Crystal & Symmetry & System & Theory & Remark & Result \\
\hline
orthorhombic Be2 O7 Rb2 Si2 & Pnn2 & - & DFT-r2SCAN & - & static dielectric constant ε_0 5.9 \\
GeRuTe & P21/c & at 300 K & DFT-r2SCAN & - & lattice thermal conductivity along the a axis within a single 100 nm grain 6.5 W/mK; lattice thermal conductivity κ_L of an individual 100 nm crystallite along the b axis 9.3 W/mK; lattice thermal conductivity along the c axis within a single 100 nm grain 7.5 W/mK \\
monoclinic La4 N2 S1 Te2 & C2/m & - & DFT-HSE06 & - & high-frequency dielectric constant 7.23; index of refraction (n) 2.69; linear birefringence 0.126; sub-gap reflectivity R 0.210; optical polarizability 38.3 Å³ per formula unit \\
orthorhombic Al1 S3 Y1 & Pnma & - & DFT-r2SCAN & - & Y root mean square displacement (1D RMSD) at 298 K 0.091 Å; Al root mean square displacement (1D RMSD) at 298 K 0.092 Å; S root mean square displacement (1D RMSD) at 298 K 0.086 Å \\
triclinic O5 Se1 Ta1 & P1 & positive charge carriers (holes) & r2SCAN+SOC & The holes are so heavy that they may hop rather than move in bands, which the calculation assumes & thermopower S with 1e+18 carriers/cm³ at 600 K 780 μV/K; thermopower S with 1e+19 carriers/cm³ at 600 K 581 μV/K; thermopower S with 1e+20 carriers/cm³ at 600 K 382 μV/K; thermopower S with 1e+21 carriers/cm³ at 600 K 180 μV/K \\
Ca(H2PO4)2·H2O & P-1 & - & r2SCAN and r2SCAN+rVV10 & - & static dielectric constant ε_0 5.6 \\
rhombohedral Mg1 Mn1 O3 & R-3 & - & r2SCAN+U & - & average self-force constant of Mg 171 N/m; average self-force constant of Mn 483 N/m; average self-force constant of O 244 N/m \\
SnSe2 & Fd-3m & at 600 K & r2SCAN+rVV10 & - & 50% quantile of the κ_L-weighted phonon frequency distribution 33 cm⁻¹; 90% quantile of the κ_L-weighted phonon frequency distribution 118 cm⁻¹ \\
monoclinic C1 Ca1 K3 O7 P1 & P2_1/m & - & DFT-r2SCAN & has imaginary modes; without LO-TO splitting & highest Γ-point phonon frequency 1494 cm⁻¹ \\
monoclinic Ge2 Mg1 O5 & C2/c & n-type carriers & HSE06+SOC & - & thermopower S with 1e+18 carriers/cm³ at 900 K -492 μV/K; thermopower S with 1e+19 carriers/cm³ at 900 K -297 μV/K; thermopower S with 1e+20 carriers/cm³ at 900 K -124 μV/K \\
rhombohedral ordered BaSe0.75S0.25 & R-3m & - & r2SCAN+rVV10 & - & u_rms,∥c(Ba, 298 K) 0.101 Å; r.m.s. amplitude of thermal vibration of Ba transverse to the c-axis at T = 298 K 0.099 Å; u_rms,∥c(Se, 298 K) 0.104 Å; r.m.s. amplitude of thermal vibration of Se transverse to the c-axis at T = 298 K 0.103 Å; u_rms,∥c(S, 298 K) 0.107 Å; r.m.s. amplitude of thermal vibration of S transverse to the c-axis at T = 298 K 0.105 Å \\
monoclinic ordered Zr0.5Ti0.5O2 & P2/c & Ti 2p core-level photoemission, reference: titanium, in space group 194 & DFT-r2SCAN & - & binding energy E_B (E_VBM = 0) 455.11 eV; core-level ΔE_b 1.31 eV; initial-state shift -0.57 eV; core-hole screening contribution to the binding energy shift 1.87 eV \\